DFT results

HSE06 (relaxed in HSE06) predicts that fluorine incorporated in place of oxygen in the amorphous In2O3 network (mean over sites, Fermi level at the conduction band minimum, against ½F2 and ½O2) (remark: a learned potential made the glass; not checked against measurements; some sites trap no further electrons) has a formation energy of the defect in the +1 charge state of -1.50 eV.
optB88-vdW//rev-vdW-DF2 gives Mo(cyclo[CCHCHCHCH]) adsorbed on Si-terminated tetragonal MoSi2(112) (remark: the same calculation in rev-vdW-DF2 missed its lab check) a formation energy with Mo(s), CH4(g) and H2(g) as reference states of 4.07 eV.
r2SCAN meta-GGA predicts that F on O's site in amorphous InGaZnO4 (at an O site originally bonded to Zn at 1.97 Å, In at 2.06 Å, In at 2.20 Å, In at 2.21 Å, Fermi level at the conduction band minimum, against ½F2 and ½O2) (remark: a learned potential made the glass; not checked against measurements; one site in one model) has a formation energy of the defect in the +1 charge state of -0.66 eV.
HSE06 hybrid DFT gives V_O near the a-Al2O3/a-In3GaZn2O8 interface (3.2 Å into the amorphous Al2O3 from interface 2, at a site bonded to 3 Al, Fermi level at the VBM of amorphous In3GaZn2O8, against O2 molecules) (remark: one site in one model; not checked against measurements) a formation energy, charge state +1 of 3.55 eV and a formation energy, charge state 0 of 6.32 eV.
r²SCAN+rVV10//rev-vdW-DF2 predicts that AlH(N(CH3)3) on Al3Sc(111) terminated by both Al and Sc (remark: the same calculation in rev-vdW-DF2 missed its lab check) has a formation energy relative to Al(s), CH4(g), NH3(g) and H2(g) of 1.69 eV.
r²SCAN+rVV10//rev-vdW-DF2 predicts that Cu(cyclo[CH2CH2CHCHCH2CHCHCH])(hfac) adsorbed on Cu(111) (hfac: hexafluoroacetylacetonate) (remark: the same calculation in rev-vdW-DF2 missed its lab check; some starts fell apart, so it may be short-lived) has a formation energy relative to Cu(s), CH4(g), H2O(g), HF(g) and H2(g) of 18.78 eV.
r2SCAN meta-GGA predicts that interstitial molecular N2 in amorphous In-Ga-Zn-O with In:Ga:Zn of 4:1:1 (at a site beside a void where it rests at charge 0 as an N2 molecule, with N bonded to no metal, and N bonded to no metal, Fermi level at the conduction band minimum, against N2 gas) (remark: a learned potential made the glass; not checked against measurements; without dispersion; one site in one model) has a formation energy of the defect in the 0 charge state of 1.14 eV.
r2SCAN meta-GGA predicts that O interstitial in amorphous Ga-Zn-O (Ga:Zn = 5:1) (at a site where it rests at charge 0 as a peroxide ion, with O bonded to Zn at 2.05 Å, Ga at 2.11 Å, Ga at 2.34 Å, and O bonded to Ga at 1.83 Å, Fermi level at the conduction band minimum, against ½O2) (remark: a learned potential made the glass; not checked against measurements, and a related check on crystals missed; a single hole may be bound too weakly; one site in one model) has a formation energy of the defect in the -1 charge state of -0.40 eV.